formula, space group, theory, remark, result
Cr₂AgKO₇, Pnma, r2SCAN meta-GGA, elastically unstable, C44 -8.7 GPa; C55 11.3 GPa; C66 17.3 GPa
Ca8Y, I4/mmm, r2SCAN meta-GGA, -, rigidity modulus 8.9 GPa; elastic modulus (E) 23.3 GPa; ν 0.30; D_calc 1.81 g cm⁻³; incompressibility K 19.8 GPa; A_U 4.3
Al₂Sr₃Ge₃, Cmcm, r2SCAN meta-GGA, -, C44 31.4 GPa; C55 32.7 GPa; C66 19.6 GPa
PdCo₂Y₅, I4/mcm, r2SCAN meta-GGA, -, nearest-neighbour spacing d(Co–Co) 2.20 angstrom; first-neighbor distance r(Y–Co) 2.93 angstrom; first-neighbor distance r(Y–Pd) 3.09 angstrom
SnPd₃Sr₂As₄, P-4m2, r2SCAN meta-GGA, -, absorptive part of the interband relative permittivity at 3 eV 11; absorptive part of the interband relative permittivity at 5 eV 7.9
Ga₂PdHo, Cmcm, r2SCAN meta-GGA, "metallic, and in good metals electrons carry most of the heat", B/G 1.97; longitudinal sound velocity 4.43 km s⁻¹; transverse sound velocity 2.44 km s⁻¹; average sound velocity 2.71 km s⁻¹; T_D 308 K; minimum lattice thermal conductivity κ_min 0.75 W/m·K
InPt₂Ba₃, P2₁/c, r2SCAN meta-GGA, -, first-neighbor distance r(Pt–In) 2.74 angstrom; first-neighbor distance r(Ba–Pt) 3.07 angstrom
Zr3Ni2Ge4, C2/m, HSE06 hybrid DFT, -, computed energy band gap 0.0 eV
ZnMgCa, P-62m, r2SCAN meta-GGA, -, mean atomic volume 24 Å^3/atom
CsPCl₆, R-3m, r2SCAN+rVV10, -, computed energy band gap 1.8 eV
KCaAsO₄·8H₂O, Amm2, HSE06 hybrid DFT, -, computed energy band gap 6.4 eV
Sn₂Zn₃Ni₂, P6₃/mmc, r2SCAN meta-GGA, -, mean atomic volume 16 Å^3/atom